a-InGaZnO4 (cooling rate 270 K/ps), Zn atom (bonded to 4 O; 3.89 Å from the defect) at an O vacancy holding two H (charge 0; as two H on metals; the missing O was bonded to 1 In, 1 Ga and 2 Zn; nearest metals Ga at 1.8 Å, Zn at 2.0 Å, In at 2.2 Å, Zn at 2.3 Å and In at 3.6 Å)
functional: LAK on r2SCAN geometries
remark: such values missed their lab check; a learned potential made the glass
⁶⁷Zn quadrupole coupling constant (C_Q): 25.0 MHz

α-cristobalite SiO2(101) with 4.9 Si-H per nm², reaction Si-H* + MoOCl4 → Si-Cl* + MoHOCl3, 1.63 nm² cell
functional: ωB97M-V//r2SCAN+rVV10
remark: r2SCAN+rVV10 missed its lab check on barriers
activation barrier from the adsorbed state: 1.17 eV
apparent activation energy relative to the separated reactants: 0.61 eV

Cu (space group Fm-3m), free-standing 1.43 nm thick (100) film, 8 atomic layers, 300 K, current along [011]
functional: DFT-r2SCAN
remark: not checked against measurements
width-normalised ballistic conductance for a chemical potential shift of -0.2 eV: 20.3 G₀/nm
width-normalised ballistic conductance for a chemical potential shift of -0.1 eV: 20.6 G₀/nm
width-normalised ballistic conductance for a chemical potential shift of +0.1 eV: 21.3 G₀/nm
width-normalised ballistic conductance for a chemical potential shift of +0.2 eV: 21.6 G₀/nm

monoclinic HfO2 (space group P21/c), As on Hf's site, charge -2, spin 1/2, about C1 symmetry, nucleus: Hf with 7 O at 1.96 to 2.27 Å, 3.29 Å from the atom with the most spin
functional: r2SCAN on HSE06 geometries
remark: this charge is never the stable one
integrated spin magnetization in the atom's Voronoi volume: 0.005 electrons